MgSiO3 post-perovskite
functional: TASK
calculated minimum direct band gap: 7.646 eV
observed: MgSiO3 (enstatite, Pbca): band gap 8.8 eV (300 K, normal-incidence specular reflectance)